crystal, case, theory, remark, result
bare Pd(111) surface, "C atom (bonded to O and Mo; one of 3 alike) of intact adsorbed Mo(CO)6, coverage 0.95 × 10¹⁴ cm⁻²", RPBE ΔSCF on r2SCAN+rVV10 geometries, "its lab check passed, but had no case like this; at best metastable, as a reacted form is lower", "core-level C 1s binding energy (from the Fermi level, calibrated to one measured line) 285.61 eV"
non-crystalline InGaZnO4 carrying 6.9 OH per nm² of surface, "C atom (in C6H16HfN2; bonded to 3 H and C; 2.7 Å above the adsorbate-free surface's top heavy atom) of the adsorbed product of the step O-H* + O-Hf(NEtMe)3* → (O)2Hf(NEtMe)2* + HNEtMe (earlier: Hf(NEtMe)4 binds at O-H and loses NEtMe as HNEtMe), coverage 0.86 × 10¹⁴ cm⁻²", PBEsol ΔSCF on r2SCAN+rVV10 geometries, "its lab check passed, but had no case like this; one small patch, and a learned potential made the glass; the surface is metastable, as it has a lower form; the product may have lower forms", "core-level C 1s binding energy (from the vacuum level of the adsorbate-free surface, calibrated to one measured line) 290.25 eV"
adsorbate-free (111) surface of CoSi2 with Si/Co/Si as its top three atomic layers, "C atom (bonded to H and 2 C; one of 4 alike) of intact adsorbed benzotriazole, coverage 0.91 × 10¹⁴ cm⁻²", r2SCAN ΔSCF on r2SCAN+rVV10 geometries, "its lab check passed, but had no case like this", "core-level C 1s binding energy (from the Fermi level, calibrated to one measured line) 284.61 eV"
bare Rh(111), "C atom (bonded to H, C and Co, and to 2 Rh of the surface) of intact adsorbed dicobalt hexacarbonyl tert-butylacetylene, coverage 1.01 per nm²", RPBE ΔSCF on r2SCAN+rVV10 geometries, "its lab check passed, but had no case like this; partly dissociated, with a bond stretched by over 18%; at best metastable, as a reacted form is lower", "core-level C 1s binding energy (from the Fermi level, calibrated to one measured line) 284.06 eV"
bare monoclinic HfO2(001), "C atom (in C6H15O3Si; bonded to 3 H and C; one of 3 alike) of reacted Si(OEt)4 (split into C6H15O3Si (on Hf and O) and C2H5O (on Hf)), coverage 0.95 per nm²", PBEsol ΔSCF on r2SCAN+rVV10 geometries, "its lab check passed, but had no case like this; the surface is metastable, as it has a lower form; other products may be lower", "core-level C 1s binding energy (from the vacuum level of the adsorbate-free surface, calibrated to one measured line) 291.04 eV"
α-cristobalite SiO2(101) with 4.9 Q³ silanols/nm², "C atom (in C10H28GeO2SbSi2; bonded to 3 H and Si; one of 6 alike) of the adsorbed product of the step O-Ge(OEt)3* + Sb(SiMe3)3 → O-Ge(OEt)2(Sb(SiMe3)2)* + SiMe3(OEt) (earlier: Ge(OEt)4 binds at O-H and loses OEt as EtOH), coverage 0.61 × 10¹⁴ cm⁻²", HSE06 ΔSCF on r2SCAN+rVV10 geometries, "its lab check passed, but had no case like this; the product may have lower forms; less sure, as electrons probably drifted into a level that the hole pulls down", "core-level C 1s binding energy (from the vacuum level of the adsorbate-free surface, calibrated to one measured line) 289.69 eV"
bare Ta(110), "C atom (in C10H8Mg; bonded to H and 2 C, and to Ta of the surface; one of 2 alike) of reacted MgCp2 (split into C10H8Mg (on Ta) and 2 × H (on Ta)), coverage 0.81 per nm²", r2SCAN ΔSCF on r2SCAN+rVV10 geometries, "its lab check passed, but had no case like this; other products may be lower", "core-level C 1s binding energy (from the Fermi level, calibrated to one measured line) 283.88 eV"
bare AlN(10-10), "C atom (in C8H24N4Ta; bonded to 3 H and N; C-N 1.48 Å; one of 6 alike) of reacted Ta(NMe2)5 (split into C8H24N4Ta (on Al and N) and C2H6N (on Al)), coverage 0.59 per nm²", r2SCAN ΔSCF on r2SCAN+rVV10 geometries, "its lab check passed, but had no case like this; other products may be lower", "core-level C 1s binding energy (from the vacuum level of the adsorbate-free surface, calibrated to one measured line) 291.21 eV"